Computed values

Crystal & Case & Functional & Remark & Lower limit of log10 of the uptake rate on TiC(100) over that on SiO2 at 150 °C & Lower limit of log10 of the uptake rate on TiC(100) over that on SiO2 at 250 °C & Lower limit of log10 of the uptake rate on TiC(100) over that on SiO2 at 350 °C & Upper bound of the log10 uptake-rate ratio of TiC(100) to SiO2 at 150 °C & Upper bound of the log10 uptake-rate ratio of TiC(100) to SiO2 at 250 °C & Upper bound of the log10 uptake-rate ratio of TiC(100) to SiO2 at 350 °C \\
\hline
bare TiC(100) versus amorphous SiO2 with 4.1 OH per nm² & initial uptake of (cyclopentadienyl)tris(dimethylamido)hafnium with no inhibitor, precursor at 10 Pa & transition-state theory on optB88-vdW//r2SCAN+rVV10 (no better than guessing on published processes) & r2SCAN+rVV10 missed its lab check on sticking probabilities; first steps on ideal surfaces, not a film's selectivity; one patch of a glass that a learned potential made; the limits are for a further step that takes 1 s or no time; the slab has a lower form; this approach missed its lab check on selectivity; uptake on TiC(100) is rough & -3.8 & -7.6 & -10.2 & 0.0 & -0.7 & -2.1 \\